4H-silicon carbide, P_C-C_i associate, on the hexagonal site of C, net spin 0 μB at charge +3 and 1 μB at charge +2, in a metastable form at charge +2
functional: r2SCAN
remark: it has rearranged away from the named sites; the pair isn't bound at some charges; this method missed its lab check
transition level ε(+3/+2) measured from the VBM: 1.24 eV
transition level ε(+3/+2) measured down from the CBM: 1.37 eV

ferroelectric LiNbO3 (R3c), Rh on Li's site
functional: r²SCAN with HSE06 band edges
remark: less sure for a partly filled d or f shell; an unsure finite-size correction; the host's gap is unsure
transition level ε(+5/+4) measured from the VBM: 1.01 eV
transition level ε(+5/+4) measured down from the CBM: 4.02 eV

zinc-blende gallium(III) arsenide (F-43m), C_As-V_As associate, net spin 0 μB at charge +2 and 1 μB at charge +1
functional: HSE06
remark: one charge is never the lowest (negative U)
transition level ε(+2/+1) measured from the VBM: 0.47 eV
transition level ε(+2/+1) measured down from the CBM: 0.88 eV

ordered Mg0.125Zn0.875Se (F-43m), point defect Ni_Zn, an ordered alloy, on the 24g site with 4 Se neighbours at a mean 2.46 Å
functional: HSE06
remark: less sure for a partly filled d or f shell; the host's gap may be too narrow; this method missed its lab check
transition level ε(0/-1) measured from the VBM: 1.89 eV
transition level ε(0/-1) measured down from the CBM: 0.61 eV

Mo interstitial in hydrogenated amorphous silicon carbonitride (a-SiCN:H, 21 at.% H), mean over cells' lowest sites
functional: PBEsol on r²SCAN geometries
remark: not checked against measurements; the glass is a bond-switching model; the guest binds to a flaw of the glass in some cells; this method may prefer other sites; inside a band
transition level ε(+3/+1) measured from the VBM: -0.11 eV

HfSiO4 (I41/amd), B on Si's site, net spin 2 μB at charge +1 and 1 μB at charge 0
functional: HSE06
remark: the same atoms are lower as another defect
transition level ε(+1/0) measured from the VBM: 0.66 eV
transition level ε(+1/0) measured down from the CBM: 6.58 eV

single Cl adatom on a free-standing WS2 (2H) monolayer at 2% biaxial compression
functional: dielectric-dependent range-separated hybrid r²SCAN
remark: such values missed their lab check
transition level ε(+1/0) measured from the VBM: 0.37 eV
transition level ε(+1/0) measured down from the CBM: 2.75 eV
ε(+1/0) − E_vac: -5.99 eV
transition level ε(0/-1) measured from the VBM: 1.55 eV
transition level ε(0/-1) measured down from the CBM: 1.57 eV
ε(0/-1) − E_vac: -4.81 eV

monoclinic hafnia (P21/c), C_O-Nb_Hf associate, in its lowest form at each charge
functional: r2SCAN
remark: not checked against measurements
transition level ε(-1/-2) measured from the VBM: 4.27 eV
∂(ε(-1/-2) − E_VBM)/∂P: 27 meV/GPa
d(EC − ET)/dp, -1/-2 level: -22 meV/GPa

wurtzite gallium(III) nitride, Be_Ga-Zn_Ga associate, net spin 1 μB at charge +1 and 0 μB at charge 0
functional: DD-r²SCAN
remark: one charge is never the lowest (negative U)
transition level ε(+1/0) measured from the VBM: 0.83 eV
transition level ε(+1/0) measured down from the CBM: 2.86 eV

zinc-blende cadmium telluride (F-43m), point defect Mo_Cd
functional: r²SCAN+rVV10 with HSE06 band edges
remark: spin-orbit coupling matters here, and is left out; less sure for a partly filled d or f shell
transition level ε(+2/+1) measured from the VBM: 0.55 eV
transition level ε(+2/+1) measured down from the CBM: 1.02 eV

WO3 (P21/c), Sr on W's site
functional: HSE06
remark: the host's gap is unsure
transition level ε(-2/-4) measured from the VBM: 2.02 eV
transition level ε(-2/-4) measured down from the CBM: 1.14 eV

C on an outer site of N in free-standing monolayer MoSi2N4
functional: HSE06
remark: a shallow level, mostly set by the cell's size; depends on the cell's size; such values missed their lab check
transition level ε(0/-1) measured from the VBM: 0.46 eV
transition level ε(0/-1) measured down from the CBM: 1.83 eV
ε(0/-1) − E_vac: -5.34 eV